First-principles data

crystal  space group  functional  remark  enthalpy of mixing ΔH$_{mix}$ from the P2/m end members BaHBr$_{2}$ and BaHCl$_{2}$ [meV per atom]
Ba$_{2}$H$_{2}$BrCl$_{3}$  Pm  WC  doubtful: it includes the strain energy of another functional's geometry  7.196